r2SCAN molecular dynamics gives the recoil ejection of Zn from the surface of originally bare wurtzite ZnO(101̄0) on which O has been replaced by 2 F at 0.7 per nm² (kick along the outward normal to the Zn atom, which has 2 Zn-O and 2 Zn-F bonds to the surface and lies 1.36 Å below the highest atom, 1.34 nm² cell at 0 K, one trajectory after a recoil of 9.324 eV, the departing fragment being the kicked atoms with any ligands that hung on them, less any that have broken away) a fragment magnetic moment from atomic-sphere integration, t = 10.09 fs of 0.00 Bohr magnetons, a fragment magnetic moment from atomic-sphere integration, t = 22.37 fs of 0.00 Bohr magnetons, a fragment magnetic moment from atomic-sphere integration, t = 37.25 fs of 0.00 Bohr magnetons, a fragment magnetic moment from atomic-sphere integration, t = 54.99 fs of 0.28 Bohr magnetons, a fragment magnetic moment from atomic-sphere integration, t = 72.99 fs of 0.36 Bohr magnetons and a fragment magnetic moment from atomic-sphere integration, t = 96.99 fs of 0.35 Bohr magnetons. r2SCAN molecular dynamics gives the recoil ejection of GaCl from the surface of initially bare amorphous InGaZnO4, then modified (added HCl: 6.0 per nm²) (kick along the outward normal to the group GaCl as a whole with ligands that it shared with its neighbours, which has 4 Ga-O and 1 Cl-Zn bonds to the surface and whose Ga lies 3.52 Å below the highest atom, 1.16 nm² cell at 0 K, one trajectory after a recoil of 14.28 eV, the departing fragment being the kicked atoms with any ligands that hung on them, less any that have broken away) (remark: may be off, as the trajectory didn't conserve energy well; a learned potential made the glass) a fragment magnetic moment from atomic-sphere integration, t = 10.3 fs of 0.00 Bohr magnetons, a fragment magnetic moment from atomic-sphere integration, t = 20.8 fs of 0.00 Bohr magnetons, a fragment magnetic moment from atomic-sphere integration, t = 32.8 fs of 0.00 Bohr magnetons, a fragment magnetic moment from atomic-sphere integration, t = 47.8 fs of 0.00 Bohr magnetons, a fragment magnetic moment from atomic-sphere integration, t = 64.3 fs of 0.00 Bohr magnetons and a fragment magnetic moment from atomic-sphere integration, t = 83.8 fs of 0.00 Bohr magnetons.